1. periclase (magnesia): AFQMC bulk modulus 160 GPa; vs measured: bulk modulus 160 GPa (periclase, single crystal, 298 K, adiabatic)
2. Ca1 N4 Sr7 (R3m, no. 160): PET-MAD-S 1.6 (machine-learned potential) (remark: without LO-TO splitting) highest zone-center phonon frequency 406 cm-1